{"formula": "ordered In₀.₂₅Al₀.₇₅As", "sg": "P4̄3m, #215", "case": "Fe interstitial defect (Feᵢ), chemically ordered alloy", "xc": "hybrid DFT (HSE06)", "remark": "a lower state may be missing; this method missed its lab check", "highest stable defect charge state [e]": 2, "lowest stable charge state [e]": 0.00}
{"formula": "BiSbTe₃", "sg": "P2/m, #10", "case": "Cu atom occupying a Sb lattice site (Cu_Sb), chemically ordered alloy", "xc": "hybrid DFT (HSE06)", "remark": "a further charge may be stable; this method missed its lab check", "highest stable defect charge state [e]": 0.00, "lowest stable charge state [e]": -2}
{"formula": "ordered AlSb₀.₁₂₅As₀.₈₇₅", "sg": "F4̄3m, #216", "case": "Nb atom occupying an Al lattice site (Nb_Al), ordered alloy, 16e Wyckoff site, 4-fold As coordination, average bond length 2.48 Å", "xc": "hybrid DFT (HSE06)", "highest stable defect charge state [e]": 1, "lowest stable charge state [e]": 0.00}
{"formula": "rhombohedral Bi₂Se₃", "sg": "R3̄m, #166", "case": "As atom occupying a Se lattice site (As_Se), Wyckoff position 6c, coordinated by 3 Bi at an average distance of 2.85 Å", "xc": "hybrid DFT (HSE06)", "remark": "a further charge may be stable; a charge may not be stable; this method missed its lab check", "highest stable defect charge state [e]": 5, "lowest stable charge state [e]": -1}
{"formula": "ordered In₀.₂₅Al₀.₇₅P", "sg": "P4̄3m, #215", "case": "Ag atom occupying an In lattice site (Ag_In), chemically ordered alloy", "xc": "r2SCAN with HSE06 band edges", "highest stable defect charge state [e]": 1, "lowest stable charge state [e]": -2}
{"formula": "monoclinic As₂Se₃", "case": "Cr interstitial defect (Crᵢ)", "xc": "r2SCAN+rVV10 with HSE06 band edges", "remark": "a lower state may be missing; a charge may not be stable", "highest stable defect charge state [e]": 3, "lowest stable charge state [e]": -3}
{"formula": "Mg3CdTe4", "sg": "P-43m", "case": "Y on Cd's site, an ordered alloy", "xc": "DD-RSH-CAM", "remark": "a lower state may be missing; a further charge may be stable; this method missed its lab check", "highest stable defect charge state [e]": 1, "lowest stable charge state [e]": -1}
{"formula": "ordered Ga₀.₇₅Al₀.₂₅P", "sg": "P4̄3m, #215", "case": "Ta interstitial defect (Taᵢ), chemically ordered alloy", "xc": "r2SCAN with HSE06 band edges", "remark": "a lower state may be missing; a charge may not be stable; a further charge may be stable", "highest stable defect charge state [e]": 4}
{"formula": "zinc-blende GaP", "sg": "F-43m", "case": "interstitial Mn", "xc": "r2SCAN with HSE06 band edges", "remark": "a lower state may be missing", "highest stable defect charge state [e]": 2, "lowest stable charge state [e]": 0.00}
{"formula": "bixbyite La₂O₃", "case": "Ta interstitial defect (Taᵢ)", "xc": "DD-RSH-CAM", "remark": "a lower state may be missing; this method missed its lab check", "highest stable defect charge state [e]": 5, "lowest stable charge state [e]": -1}
{"formula": "beta-YF₃", "case": "P interstitial defect (Pᵢ)", "xc": "DD-RSH-CAM", "remark": "a lower state may be missing; a further charge may be stable; this method missed its lab check", "highest stable defect charge state [e]": 5}
{"formula": "stibnite (Sb₂S₃)", "case": "N interstitial defect (Nᵢ)", "xc": "DD-RSH-CAM", "remark": "a lower state may be missing; a further charge may be stable; this method missed its lab check", "highest stable defect charge state [e]": 5, "lowest stable charge state [e]": -3}
{"formula": "zinc-blende CdTe", "sg": "F-43m", "case": "H on Te's site", "xc": "hybrid DFT (HSE06)", "remark": "this method missed its lab check", "highest stable defect charge state [e]": 1, "lowest stable charge state [e]": -1}
{"formula": "ordered Mg₀.₅Zn₀.₅O", "sg": "Pmc2₁, #26", "case": "Au atom occupying a Mg lattice site (Au_Mg), chemically ordered alloy", "xc": "DD-RSH-CAM", "remark": "a further charge may be stable; this method missed its lab check", "highest stable defect charge state [e]": 3, "lowest stable charge state [e]": -1}
{"formula": "B-Nb₂O₅", "sg": "C2/c, #15", "case": "Pt interstitial defect (Ptᵢ)", "xc": "r2SCAN with HSE06 band edges", "remark": "a lower state may be missing; the carriers may be the host's own; a charge may not be stable; a further charge may be stable", "highest stable defect charge state [e]": 6}
{"formula": "ordered Mg₀.₁₂₅Zn₀.₈₇₅Se", "sg": "F4̄3m, #216", "case": "Fe atom occupying a Zn lattice site (Fe_Zn), ordered-alloy host, Wyckoff position 24g, coordinated by 4 Se atoms (mean bond length 2.46 Å)", "xc": "r2SCAN with HSE06 band edges", "remark": "this method missed its lab check", "highest stable defect charge state [e]": 1, "lowest stable charge state [e]": 0.00}
{"formula": "ordered In₀.₅Al₀.₅P", "sg": "P4̄m2, #115", "case": "Ru interstitial defect (Ruᵢ)", "xc": "r2SCAN with HSE06 band edges", "remark": "a lower state may be missing", "highest stable defect charge state [e]": 2}
{"formula": "ordered AlSb₀.₇₅As₀.₂₅", "sg": "P4̄3m, #215", "case": "Pb atom occupying an Al lattice site (Pb_Al), chemically ordered alloy", "xc": "hybrid DFT (HSE06)", "remark": "this method missed its lab check", "highest stable defect charge state [e]": 1, "lowest stable charge state [e]": -1}
{"formula": "orthorhombic Sb₂Se₃", "sg": "Pnma, #62", "case": "Ti interstitial defect (Tiᵢ)", "xc": "r2SCAN+rVV10 with HSE06 band edges", "remark": "a lower state may be missing", "highest stable defect charge state [e]": 4}
{"formula": "α-NbO₂", "case": "F atom occupying an O lattice site (F_O), site 16f (3 × Nb, mean bond length 2.08 Å)", "xc": "hybrid DFT (HSE06)", "remark": "a lower state may be missing; a further charge may be stable; this method missed its lab check", "highest stable defect charge state [e]": 1, "lowest stable charge state [e]": 0.00}
{"formula": "ZrSiO₄", "sg": "I4₁/amd, #141", "case": "Cl interstitial defect (Clᵢ)", "xc": "hybrid DFT (HSE06)", "remark": "a lower state may be missing; a further charge may be stable; this method missed its lab check", "highest stable defect charge state [e]": 4}
{"formula": "yttrium aluminum nitride YAl₃N₄", "sg": "Cm, #8", "case": "Cd atom occupying an Al lattice site (Cd_Al), atomically ordered alloy, substitution at the 2a Wyckoff site, 4 neighbouring N atoms, average site–N distance 1.96 Å", "xc": "r2SCAN with HSE06 band edges", "remark": "a further charge may be stable; this method missed its lab check", "highest stable defect charge state [e]": 0.00, "lowest stable charge state [e]": -1}
{"formula": "ordered ZnSe₀.₂₅S₀.₇₅", "sg": "P4̄3m, #215", "case": "Pt interstitial defect (Ptᵢ), chemically ordered alloy", "xc": "DD-RSH-CAM", "remark": "a lower state may be missing; this method missed its lab check", "highest stable defect charge state [e]": 2, "lowest stable charge state [e]": 0.00}
{"formula": "ordered Hf₀.₅Zr₀.₅O₂", "sg": "P1̄, #2", "case": "Co atom occupying a Hf lattice site (Co_Hf), chemically ordered alloy", "xc": "r2SCAN with HSE06 band edges", "remark": "a lower state may be missing; a further charge may be stable; this method missed its lab check", "highest stable defect charge state [e]": 2}
{"formula": "Si₂CN₄", "sg": "Aea2, #41", "case": "Ru atom occupying a Si lattice site (Ru_Si)", "xc": "hybrid DFT (HSE06)", "remark": "a further charge may be stable", "highest stable defect charge state [e]": 1}
{"formula": "inverse spinel Zn₂SnO₄", "sg": "P4₁22, #91", "case": "Ru atom occupying a Sn lattice site (Ru_Sn)", "xc": "DD-RSH-CAM", "remark": "the carriers may be the host's own; a charge may not be stable", "highest stable defect charge state [e]": 2}
{"formula": "B₄C", "sg": "Cm, #8", "case": "Ar interstitial defect (Arᵢ)", "xc": "hybrid DFT (HSE06)", "remark": "the carriers may be the host's own; a lower state may be missing; the guest may have taken a host atom's site; this method missed its lab check", "highest stable defect charge state [e]": 2, "lowest stable charge state [e]": -2}
{"formula": "ordered Mg₀.₂₅Zn₀.₇₅Se", "sg": "P4̄3m, #215", "case": "Ti atom occupying a Mg lattice site (Ti_Mg), chemically ordered alloy", "xc": "r2SCAN with HSE06 band edges", "remark": "a further charge may be stable; this method missed its lab check", "highest stable defect charge state [e]": 2, "lowest stable charge state [e]": 0.00}
{"formula": "ceria (CeO2)", "sg": "Fm-3m", "case": "Sr on Ce's site", "xc": "r2SCAN with HSE06 band edges", "remark": "a charge may not be stable; a further charge may be stable", "highest stable defect charge state [e]": 2}
{"formula": "HfSiO₄", "sg": "I4₁/amd, #141", "case": "Fe atom occupying a Si lattice site (Fe_Si)", "xc": "DD-RSH-CAM", "remark": "a further charge may be stable; this method missed its lab check", "highest stable defect charge state [e]": 2}
{"formula": "ordered Mg₀.₅Zn₀.₅Se", "sg": "P4̄m2, #115", "case": "Sb atom occupying a Se lattice site (Sb_Se), chemically ordered alloy", "xc": "hybrid DFT (HSE06)", "remark": "a further charge may be stable; not checked against measurements", "highest stable defect charge state [e]": 3, "lowest stable charge state [e]": -1}
{"formula": "cubic Sc2O3", "sg": "Ia-3", "case": "P on O's site", "xc": "DD-RSH-CAM", "remark": "a further charge may be stable; this method missed its lab check", "highest stable defect charge state [e]": 7}